{"formula": "chalcopyrite ZnSnSb₂", "case": "+1.6% uniaxial deformation along [001], cell otherwise fixed", "xc": "PET-MAD-S 1.6 (machine-learned potential)", "remark": "without LO-TO splitting", "highest optical phonon frequency at Γ [cm⁻¹]": 199}